DFT results

When the reaction O-H* + O-SiH2I* → (O)2SiH2* + HI (later ligand exchange; following O-H* + SiH2I2 → O-SiH2I* + HI; the grafted Si is bonded to one O of the surface) on hydroxylated alpha-Al2O3 (0001) surface with 15.3 bridging OH groups per square nanometre (1.37 nm² simulation cell) is calculated with HSE06-D3(BJ)//r²SCAN+rVV10 (remark: not checked against measurements; other bonds change too), the reaction energy to the separated products is 1.04 eV.
We ran RPBE//rev-vdW-DF2 on the loss of one H atom from adsorbed BH3 to the Ru(0001) surface, leaving BH2* and H*, at a chlorine precoverage of 5.9 atoms per nm² (periodic surface cell of 1.02 square nanometres) (remark: not checked against measurements) and found that its ΔE_rxn (species adsorbed separately) is -0.24 eV.
When the reaction GeCl2(g) → GeCl2* (addition to dangling bonds; the Ge atom bridges the two sites) at the two atoms of one dimer (bare Si and bare Si) on bare silicon (001) wafer surface, 2×1 reconstructed (2.36 nm² simulation cell) is calculated with HSE06-D3(BJ)//r²SCAN+rVV10 (remark: not checked against measurements; other bonds change too), the reaction energy from separated reactants to product is -2.33 eV.
We ran RPBE//r²SCAN+rVV10 on the reaction C2H5S* → C2H4 + SH* at a full inhibitor layer of diethyl sulfide (bound by Et2S → C2H5S* + C2H5*; 2.7 per nm²) on clean W(110) (1.48 nm² periodic slab model) (remark: r2SCAN+rVV10 missed its lab check on layers' densities and losses) and found that its reaction energy to the separated products is 1.16 eV.
We ran RPBE//rev-vdW-DF2 on the reaction cyclo[CH(SiCl3)CHCHCHCH]* → cyclo[CH(SiCl2)CHCHCHCH]* + Cl* on Si-terminated hexagonal MoSi2(10-11) (remark: not checked against measurements) and found that its ΔE_rxn (species adsorbed separately) is -0.28 eV.
We ran r²SCAN+rVV10//rev-vdW-DF2 on the reaction SiH2SiH2* → 2 SiH2* on Mo(111) (remark: not checked against measurements) and found that its ΔE_rxn (species adsorbed separately) is -1.62 eV.
We ran HSE06-D3(BJ)//r²SCAN+rVV10 on the reaction O-GaMe2* → O-Ga(CH2)* + CH4 (hydrogen transfer between ligands; following O-H* + GaMe3 → O-GaMe2* + CH4; the grafted Ga is bonded to one O and one OH of the surface) on alpha-cristobalite SiO2 (101) surface, single silanol coverage 4.9 /nm² (1.63 nm² simulation cell) (remark: not checked against measurements; other bonds change too) and found that its reaction energy to the separated products is -0.26 eV, its E_rxn, adsorbed final state, no desorption is -0.43 eV and its ΔE_des of the gaseous product is 0.16 eV.
When the reaction Rh(MeCp)(chd)* → Rh(MeCp)* + chd* on Rh(211) (chd: 1,3-cyclohexadiene) is calculated with optB88-vdW//rev-vdW-DF2 (remark: this method puts whole depositions too far uphill), the ΔE_rxn (species adsorbed separately) is -2.18 eV.